| compound | system | theory | remark | Gibbs energy of reaction at 25 °C [kJ/mol] |
|---|---|---|---|---|
| conversion of H2O2 + Sn(OH)2(CH3)(OSn(OH)3) to Sn(OH)3(OOH) + Sn(OH)3(CH3) in water | purely implicit solvation in pure water, undissociated molecules at 1 M | PBE0-D3(BJ)/SMD//B3LYP-D4 | checked against only a few measurements | 15.0 |
| H3PO4 + SiF3(OH) → H2O + SiF3(OP(O)(OH)2) in aqueous solution | purely implicit solvation in pure water, undissociated molecules at 1 M | DLPNO-CCSD(T)/CBS//B3LYP-D4 plus ωB97M-V/SMD solvation | checked against only a few measurements | 22.6 |
| SiF3(OGe(OH)3) → SiF3(OP(O)(OH)2) step in water (H3PO4 consumed, Ge(OH)4 produced) | purely implicit solvation in pure water, undissociated molecules at 1 M | r2SCAN-D4/SMD//B3LYP-D4 | checked against only a few measurements | 19.9 |
| reaction CH3C(O)OOH + SiH(OH)(SiH3)(OSiH3) → CH3COOH + Si(OH)2(SiH3)(OSiH3) in aqueous solution | purely implicit solvation in pure water, undissociated molecules at 1 M | PBE0-D3(BJ)/SMD//B3LYP-D4 | checked against only a few measurements | -443.2 |